First-principles data

strained cells' stresses (r2SCAN) predicts that Cu<sub>2</sub>MgSnS<sub>4</sub> [No. 121] has an AMSET input longitudinal modulus of 107 GPa.